First-principles data

monoclinic TiNbPd$_4$ [C2/m]; MACE-MPA-0 (machine-learned potential); bulk modulus K 167 GPa
In5PAs3Sb [Imm2]; PBEsol; bulk modulus K 54 GPa
monoclinic Pb$_4$AsSbBr$_2$ [P2/m]; PET-OMat-S (machine-learned potential); bulk modulus K 33 GPa
rhombohedral GdOH [R$\bar{3}$m]; MACE-MPA-0 (machine-learned potential); bulk modulus K 111 GPa
hexagonal Nb$_2$Mn$_3$Au [P6$_3$/mmc]; MACE-MPA-0 (machine-learned potential); bulk modulus K 176 GPa
ZrRuFeSn [F-43m], on the lattice of ZrRuFeGe; r2SCAN; bulk modulus K 300 GPa
MnCrP2 [P63/mmc], on the lattice of MnWP2; PET-OMat-S (machine-learned potential); bulk modulus K 36 GPa
orthorhombic Ni$_7$Ag [Fmm2]; PET-OMat-S (machine-learned potential); bulk modulus K 182 GPa
trigonal Sn$_6$SSe$_4$Te [P3m1]; PET-OMat-S (machine-learned potential); bulk modulus K 32 GPa
tetragonal Hf$_2$ZrNi$_4$As$_4$ [I$\bar{4}$2m]; MACE-MPA-0 (machine-learned potential); bulk modulus K 132 GPa
AgCd2AlSe4 [Cm]; PET-OMAD-S (machine-learned potential); bulk modulus K 51 GPa
orthorhombic gallium vanadate (GaVO$_4$) [Pnc2]; PET-OMAD-S (machine-learned potential); bulk modulus K 185 GPa
cubic Pd$_2$AuTl [Pm$\bar{3}$m]; PET-MAD-S 1.6 (machine-learned potential); bulk modulus K 121 GPa
trigonal TlNiAlF$_6$ [P312]; PBEsol; bulk modulus K 46 GPa
NbAgGe2 [P4/nmm]; HSE06; bulk modulus K 139 GPa
tetragonal CdZnHfSe$_4$ [I$\bar{4}$]; PET-OMat-S (machine-learned potential); bulk modulus K 23 GPa
rhombohedral BAl$_4$P$_4$As [R3m]; PET-OMat-S (machine-learned potential); bulk modulus K 85 GPa
BaNbP2 [R-3m]; PBEsol; bulk modulus K 90 GPa
orthorhombic ordered Mg$_{0.5}$Cd$_{0.5}$Se [Amm2], in the unit cell of MgCdTe$_2$; PBEsol; bulk modulus K 13 GPa
cubic NaBaCdSb [F$\bar{4}$3m]; r2SCAN; bulk modulus K 26 GPa
trigonal VTaSiC$_3$ [P3m1]; PET-MAD-S 1.6 (machine-learned potential); bulk modulus K 208 GPa
rhombohedral CsBiS$_2$ [R3m], in the unit cell of RbBiS$_2$; PET-OMat-S (machine-learned potential); bulk modulus K 47 GPa
trigonal Mg$_4$Pb [P$\bar{3}$m1]; r2SCAN; bulk modulus K 42 GPa
HfZrGe2O8 [Cm]; SevenNet-0 (machine-learned potential); bulk modulus K 135 GPa